{"formula": "C11b MoSi2 with S substituted on Si sites at the (114)[1-10] symmetric tilt grain boundary", "case": "solute replacing Si at 1.6 Å from the GB plane, coverage of 1 atom per 0.81 nm²", "xc": "r2SCAN", "remark": "not checked against measurements", "bulk-to-segregation-site energy difference for the solute, substitutional in bulk MoSi2 as reference (negative = exothermic segregation) [eV]": -0.89}